DFT results

compound, symmetry, case, theory, remark, result, measured
BaHSBr, P6_3mc, at the lattice parameters of BaHSI, r²SCAN, -, calculated band gap 4.33 eV, -
BSi2As, I-42d, -0.75% biaxial strain in the (001) plane, GGA-PBEsol, without LO-TO splitting, highest zone-center phonon 753 cm-1, -
WRuCu2, Amm2, -, PET-OMat-S (machine-learned potential), -, volume 13.5 Å³/atom, -
K2Li2SeTe, P4mm, -, GGA-PBEsol, -, electron effective mass 0.26 m_e, -
PdO2, P63mc, +1% biaxial strain in the (0001) plane, r2SCAN+D3(BJ), -, calculated smallest direct gap 1.684 eV, -
Heusler HfPd2Sn, Fm-3m, +1.6% isotropic strain within the (001) plane, HSE, -, calculated band gap 0.00 eV, -
K5PS, P4/mmm, -, HSE, -, calculated band gap 1.26 eV, -
8H-SiC, -, -0.5% isotropic strain within the (0001) plane, HSE12s, -, calculated smallest direct gap 3.912 eV, "unstrained SiC (cubic, F-43m): smallest direct gap = 6.0 eV (300 K)"
YGaCO, R-3m, at the lattice parameters of YAlCO, GGA-PBEsol, without LO-TO splitting, highest zone-center phonon 671 cm-1, -
paramontroseite VO2, Pnma, +5.4% shear strain between [001] and [100], r²SCAN, without LO-TO splitting, highest zone-center phonon 625 cm-1, "unstrained VO2 (low-temperature phase, P21/c): highest zone-centre phonon = 710 cm⁻¹ (infrared-active, E perpendicular to a_m, infrared spectroscopy)"
MnPtNi4, Cmmm, uniaxial strain ∥ [100]: +0.75%, r²SCAN, -, lattice constant a 3.667 Å; lattice constant b 10.70 Å; lattice constant c 3.649 Å; density 11.24 g/cm³; mean distance to the nearest neighbour 2.494 Å; shortest distance from Pt to its first shell of neighbours 2.586 Å, -
NbWAsP, Imm2, -, TM, -, formation energy -0.59 eV/atom, -
GaGe3C3N, Pm, -, r²SCAN, -, mean distance from the Ge site to its 4 nearest neighbours 1.958 Å, -
SrTiF6, R-3m, -, WC, -, formation energy -3.62 eV/atom, -
MgZnSe2, R-3m, -1% biaxial strain in the (0001) plane, GGA-PBEsol, -, volume 19.1 Å³/atom, -
Ca2SnTe3, Immm, uniaxial strain ∥ [010]: +1%, HSE, -, calculated band gap 1.54 eV, -